Computed values

| crystal | system | functional | remark | result |
|---|---|---|---|---|
| pristine TiN(100) | surface Ti atom (bonded to 5 N, and to Cl of the adsorbate; level with the adsorbate-free surface's top heavy atom; one of 4 alike) beside intact adsorbed ZrCl4, θ = 0.86 nm⁻² | PBEsol ΔSCF on r2SCAN+rVV10 geometries | its lab check passed, but had no case like this | Ti 2p3/2 binding energy shift relative to the substrate peak 0.07 eV |
| bare MgO(100) | Ti atom (bonded to 4 N, and to O of the surface) of intact adsorbed Ti(NMe2)4, coverage 0.71 per nm² | HSE06 ΔSCF on r2SCAN+rVV10 geometries | not checked against measurements; less sure for a transition metal in a compound | core-level Ti 2p3/2 binding-energy shift (relative to Ti bonded to 4 N in gaseous Ti(NMe2)4) 0.16 eV |
| hydroxylated anatase TiO2(001) surface (4.7 terminal OH/nm²) | surface Ti atom (bonded to 6 O; 1.5 Å below the adsorbate-free surface's top heavy atom) beside the adsorbed product of the step O-TiCl3* + H2O → O-TiCl2(OH)* + HCl (earlier: TiCl4 binds at O-H and loses Cl as HCl), θ = 0.78 nm⁻² | r2SCAN ΔSCF on r2SCAN+rVV10 geometries | its lab check passed, but had no case like this; the real surface's full reconstruction is left out; the product may have lower forms; less sure for a transition metal in a compound | Ti 2p3/2 binding energy shift relative to the substrate peak 0.11 eV; Ti 2p3/2 core-level shift excluding final-state screening, relative to the same line of the substrate 0.00 eV; relaxation contribution to the Ti 2p3/2 chemical shift with respect to the substrate peak 0.11 eV |
| pristine (001) facet of C54-type TiSi2 | surface Ti atom (bonded to 7 Si, and to F of the adsorbate; 0.1 Å above the adsorbate-free surface's top heavy atom) beside intact adsorbed MoF6, θ = 0.64 nm⁻² | RPBE ΔSCF on r2SCAN+rVV10 geometries | its lab check passed, but had no case like this; the thin slab distorts; the surface is metastable, as it has a lower form; partly dissociated, with a bond stretched by over 18%; at best metastable, as a reacted form is lower; a bond of the surface opens | Ti 2p3/2 binding energy shift relative to the substrate peak 0.72 eV |
| am-Al2O3 with a surface OH concentration of 7.2 per nm² | Ti atom (bonded to 4 O, and to O of the surface) of intact adsorbed Ti(OMe)4, θ = 0.90 nm⁻² | HSE06 ΔSCF on r2SCAN+rVV10 geometries | not checked against measurements; one small patch, and a learned potential made the glass; the surface is metastable, as it has a lower form; less sure, as electrons probably drifted into a level that the hole pulls down; less sure for a transition metal in a compound | core-level Ti 2p3/2 binding-energy shift (relative to Ti bonded to 4 O in gaseous Ti(OMe)4) 0.42 eV |
| bare Ru(0001) | Ti atom (in ClTi; bonded to Cl, and to 3 Ru of the surface) of the adsorbed product of the step TiCl2* → TiCl* + Cl* (earlier: TiCl4 dissociates at its bond to Cl, then the fragment gives Cl to the face), coverage 0.99 per nm² | r2SCAN ΔSCF on r2SCAN+rVV10 geometries | not checked against measurements; the product may have lower forms; less sure for a transition metal in a compound | Ti 2p3/2 chemical shift from titanium bonded to 4 Cl in the free TiCl4 molecule, vacuum-referenced by adding the adsorbate-free surface's work function -5.74 eV; initial-state component of the Ti 2p3/2 XPS chemical shift with respect to Ti coordinated by 4 Cl in gaseous TiCl4, after addition of the adsorbate-free substrate's work function -2.23 eV; final-state (FS) term of the Ti 2p3/2 CLS (ref. Ti bound to 4 Cl in TiCl4 gas, adsorbate-free surface WF added) -3.51 eV |
| am-InGaZnO4 with a surface OH concentration of 6.9 per nm² | Ti atom (bonded to 4 Cl, and to O of the surface) of intact adsorbed TiCl4, θ = 0.86 nm⁻² | r2SCAN ΔSCF on r2SCAN+rVV10 geometries | not checked against measurements; one small patch, and a learned potential made the glass; the surface is metastable, as it has a lower form; a bond of the surface opens; less sure, as electrons probably drifted into a level that the hole pulls down; less sure for a transition metal in a compound | EB(Ti 2p3/2) − EB(Ti 2p3/2 of Ti bonded to 4 Cl in gas-phase TiCl4) -2.52 eV; Ti 2p3/2 core-level shift minus its initial-state part, relative to Ti bonded to 4 Cl in gas-phase TiCl4 -1.30 eV |
| β-Si3N4 (0001) with surface densities of 6.0 nm⁻² for NH2 and 6.0 nm⁻² for NH | Ti atom (bonded to 4 I, and to N of the surface) of intact adsorbed TiI4, θ = 0.67 nm⁻² | PBEsol ΔSCF on r2SCAN+rVV10 geometries | not checked against measurements; a bond of the surface opens; less sure, as electrons probably drifted into a level that the hole pulls down; less sure for a transition metal in a compound | core-level Ti 2p3/2 binding-energy shift (relative to Ti bonded to 4 I in gaseous titanium tetraiodide) -3.01 eV |
| Mo(110), with half a layer of O in threefold hollows (2×1) | Ti atom (in Cl3Ti; bonded to 3 Cl, and to 2 O of the surface) of the adsorbed product of the step TiCl4 → TiCl3* + Cl*, coverage 0.89 per nm² | r2SCAN ΔSCF on r2SCAN+rVV10 geometries | not checked against measurements; the product may have lower forms; less sure for a transition metal in a compound | Ti 2p3/2 chemical shift from titanium bonded to 4 Cl in the free TiCl4 molecule, vacuum-referenced by adding the adsorbate-free surface's work function -4.19 eV; initial-state component of the Ti 2p3/2 XPS chemical shift with respect to Ti coordinated by 4 Cl in gaseous TiCl4, after addition of the adsorbate-free substrate's work function -0.55 eV; final-state (FS) term of the Ti 2p3/2 CLS (ref. Ti bound to 4 Cl in TiCl4 gas, adsorbate-free surface WF added) -3.64 eV |
| pristine tungsten (110) substrate | Ti atom (in C8H23N4Ti; bonded to H and 4 N) of reacted Ti(NMe2)4 (split into C8H23N4Ti (on W) and H (on W)), θ = 0.88 nm⁻² | PBEsol ΔSCF on r2SCAN+rVV10 geometries | not checked against measurements; other products may be lower; less sure for a transition metal in a compound | core-level Ti 2p3/2 binding-energy shift (relative to Ti bonded to 4 N in gaseous Ti(NMe2)4, after adding the adsorbate-free surface's work function) -0.56 eV |
| pristine NiAl(110) | Ti atom (in I3Ti; bonded to 3 I, and to Ni of the surface) of reacted TiI4 (split into I3Ti (on Ni) and I (on Al and Ni)), θ = 1.08 nm⁻² | PBEsol ΔSCF on r2SCAN+rVV10 geometries | not checked against measurements; other products may be lower; less sure for a transition metal in a compound | core-level Ti 2p3/2 binding-energy shift (relative to Ti bonded to 4 I in gaseous titanium tetraiodide, after adding the adsorbate-free surface's work function) -3.21 eV |
| pristine RuAl(110) | Ti atom (bonded to 4 I, and to 2 Ru and 2 Al of the surface) of intact adsorbed TiI4, θ = 1.00 nm⁻² | RPBE ΔSCF on r2SCAN+rVV10 geometries | not checked against measurements; partly dissociated, with a bond stretched by over 18%; at best metastable, as a reacted form is lower; less sure for a transition metal in a compound | core-level Ti 2p3/2 binding-energy shift (relative to Ti bonded to 4 I in gaseous titanium tetraiodide, after adding the adsorbate-free surface's work function) -3.85 eV |
| gaseous tetramethoxotitanium (Ti(OMe)4) | Ti atom (bonded to 4 O), free molecule | PBEsol ΔSCF on r2SCAN+rVV10 geometries | less sure for a transition metal in a compound | EB(Ti 2p3/2) − EB(Ti 2p3/2 of Ti bonded to 4 Cl in gas-phase TiCl4) -2.24 eV |